HSE06-D3(BJ)//r2SCAN+rVV10 gives the reaction O-SiH2(NHtBu)* + H → O-SiH(NHtBu)* + H2 (hydrogen abstraction by a radical; following O-H* + SiH2(NHtBu)2 → O-SiH2(NHtBu)* + tBuNH2; the grafted Si is bonded to one O of the surface) on α-cristobalite SiO₂(101) surface with 4.9 single silanol groups/nm² (1.63 nm² cell) (remark: not checked against measurements) a reaction energy (from the separated reactants to the separated products) of -0.53 eV, a reaction energy (from the separated reactants to the adsorbed products, before desorption) of -0.61 eV and a desorption energy of the gaseous product of 0.08 eV.

RPBE-D3//r2SCAN+rVV10 predicts that Pt(MeCp)Me3 adsorbed on bare bixbyite Y2O3(111) (coverage 0.52 per nm², intact) (remark: not checked against measurements; partly dissociated, with a bond stretched by over 18%) has an adsorption energy (negative if bound) of -1.29 eV.

optB88-vdW//rev-vdW-DF2 predicts that Ta(NH₂)F₅* → Ta(NH)F₅* + H* on the N-terminated ε-TaN(101̄1) surface (remark: this method puts whole depositions too far uphill; a bond is so stretched that an adsorbate may be little more than its pieces) has a reaction energy (each species adsorbed separately) of -1.28 eV.

r2SCAN+rVV10 predicts that Ba-doped monoclinic ZrO₂ (P21/c) with Ba on 9.38% of cation sites and charge-compensating vacancies on 4.69% of O sites (stress-free, one quasi-random Zr29Ba3O61 cell) has a mean static permittivity (at fixed strain) of 20.5, a lowest principal static permittivity (at fixed strain) of 17.2, a middle principal static permittivity (at fixed strain) of 22.0 and a highest principal static permittivity (at fixed strain) of 22.5.

HSE06 hybrid DFT predicts that a nearest-neighbor Ti_Ge–V_Ge pair in tetragonal GeO₂ (in the lowest form on its migration path) (remark: a rival form or path lies close; not checked against measurements) has a relaxation volume (charge -4, Fermi level at the valence band top) of 14.8 Å³ and a relaxation volume (charge -4, Fermi level at the conduction band bottom) of -19.0 Å³.

PBEsol on r2SCAN geometries gives Cu diffusion via vacancies in Si₃Ti₅ (P6₃/mcm) (on Ti's site, paired with a vacancy of Ti) (remark: the same calculation in r2SCAN missed its lab check) an activation energy of diffusion at a fixed vacancy concentration of 2.32 eV.

HSE06 on r2SCAN geometries gives an In atom (neighbours O at 2.01, 2.11, 2.15, 2.20 and 2.28 Å; nearest metal In at 3.30 Å; 4.87 Å from the defect) at an O vacancy (charge +1; the missing O was bonded to 2 In, 1 Ga and 1 Zn; nearest metals In at 2.1 Å, Zn at 2.3 Å, In at 2.6 Å, In at 3.2 Å and Ga at 3.2 Å) in a-InGaZnO (In:Ga:Zn = 5:1:3) (remark: not checked against measurements; a learned potential made the glass; it may ionize in a larger cell; this method's Ga and In couplings were 30 to 70% too small in two measured radicals; the isotropic part lacks core polarization; this form is never the stable one in HSE06) an isotropic ¹¹⁵In hyperfine coupling of 86.0 MHz, a principal ¹¹⁵In hyperfine value (smallest in size) of 84.0 MHz, a principal ¹¹⁵In hyperfine value (middle in size) of 84.0 MHz and a principal ¹¹⁵In hyperfine value (largest in size) of 91.0 MHz.

ωB97M-V/C-PCM//B3LYP-D4 gives the aqueous cleavage of the Si-O bond of Si(OSiH3)2(CH3)-OSiH3 (a cluster model of a low-k organosilicate) by water (helped by NH4⁺) (3 further explicit waters, etchant at 1 mol/L, associative path) (remark: this method missed its lab check; in ωB97M-V/SMD it lies below a neighboring minimum, so is no barrier from that side) a Gibbs energy of the second transition state relative to the separated reactants (Si-O breaks and H transfer, 25 °C) of 118.6 kJ/mol.

ωB97X-D3(BJ) predicts that the protonolysis reaction WCl₆ + CH₃CH(CH₃)OH → W(CH₃CH(CH₃)O)Cl₅ + HCl in the gas phase has a reaction entropy at 298 K and 1 bar of -1.3 J/(mol K) and a zero-point contribution to the reaction enthalpy of -10.0 kJ/mol.

rev-vdW-DF2 predicts that cyclo[CH₂CH₂CH₂CHCH] adsorbate on the Ru/Si-terminated (110) facet of RuSi (CsCl type) (remark: this method missed its lab check on binding energies) has a harmonic free energy of adsorption at 10 Pa (200 °C) of 0.28 eV, a harmonic free energy of adsorption at 10 Pa (300 °C) of 0.56 eV and a harmonic free energy of adsorption at 10 Pa (400 °C) of 0.83 eV.

a collision-limit estimate on CCSD(T)//PBE0-D3(BJ) gives the gas-phase reaction WCl5(OSiMe3) → WCl5 + OSiMe3 (remark: not checked against measurements; spin-orbit coupling is treated only roughly) a log10 of an upper bound on the high-pressure rate constant in s⁻¹ (200 °C) of -18.6, a log10 of an upper bound on the high-pressure rate constant in s⁻¹ (300 °C) of -11.9 and a log10 of an upper bound on the high-pressure rate constant in s⁻¹ (400 °C) of -7.2.

PBE0-D3(BJ) gives the gas-phase reaction cod → cyclo[CH2CH2CHCHCH2CHCHCH] + H (cod: 1,5-cyclooctadiene) (remark: not checked against measurements) a reaction enthalpy at 298 K of 336.7 kJ/mol and a reaction entropy at 298 K and 1 bar of 127 J/(mol K).